formula & symmetry & system & functional & result \\
\hline
CsCl-type nickel monoaluminide & - & - & DFT (LDA) & density of electronic states g(E) within roughly 0.4 eV on either side of the Fermi level 0.421 states/eV per atom \\
cuprite (cuprous oxide) & - & uniaxial strain ε = +0.5% along [001] & PET-OMat-S (machine-learned potential) & min. optical phonon freq. at Γ (imag. as negative) 41.77 cm-1 \\
GaBAs2 & P-4m2, No. 115 & - & PET-OMAD-S (machine-learned potential) & bulk modulus K 92 GPa \\
LaRhGa3 & I4mm, No. 107 & - & PET-OMat-S (machine-learned potential) & elastic tensor component C44 27.94 GPa; polycrystalline Poisson's ratio ν (Hill average) 0.364; polycrystalline longitudinal sound velocity 3.833 km/s; vt (polycrystal) 1.773 km/s; Debye temperature from elastic constants 218.2 K \\